Computed values

compound & system & functional & remark & harmonic Gibbs free energy of adsorption at 10 Pa and 200 °C [eV] & harmonic Gibbs free energy of adsorption at 10 Pa and 300 °C [eV] & harmonic Gibbs free energy of adsorption at 10 Pa and 400 °C [eV] \\
\hline
adsorbed SiBr3CH3 on Mo(110) & - & rev-vdW-DF2 & this method missed its lab check on binding energies & 0.24 & 0.49 & 0.73 \\
Al(CH2CHCH2)(C2H5)2* on Al/Ir-terminated IrAl(110) & - & optB88-vdW//rev-vdW-DF2 & the same calculation in rev-vdW-DF2 missed its lab check on binding energies & -1.17 & -0.84 & -0.51 \\
HBr adsorbed on the Si-terminated Mo5Si3(110) surface & - & optB88-vdW//rev-vdW-DF2 & the same calculation in rev-vdW-DF2 missed its lab check on binding energies & 0.65 & 0.85 & 1.06 \\
AlH2(Me-amd) adsorbed on Al/Sc-terminated Al3Sc(111) & Me-amd: N,N'-dimethylacetamidinate & optB88-vdW//rev-vdW-DF2 & the same calculation in rev-vdW-DF2 missed its lab check on binding energies; some starts fell apart, so it may be short-lived & 0.13 & 0.48 & 0.82 \\
adsorbed CH3CH(CH3)CH3 on Ru(10-11) & - & r²SCAN+rVV10//rev-vdW-DF2 & the same calculation in rev-vdW-DF2 missed its lab check on binding energies & 0.36 & 0.58 & 0.80 \\
CH2NH adsorbed on the Si-terminated NbSi2(10-12) surface & - & optB88-vdW//rev-vdW-DF2 & the same calculation in rev-vdW-DF2 missed its lab check on binding energies & -0.50 & -0.23 & 0.04 \\
adsorbed CH3CCH on Cu(111) & - & optB88-vdW//rev-vdW-DF2 & the same calculation in rev-vdW-DF2 missed its lab check on binding energies & -0.01 & 0.24 & 0.49 \\
adsorbed BF3 on Ir(211) & - & rev-vdW-DF2 & this method missed its lab check on binding energies & 0.80 & 1.00 & 1.20 \\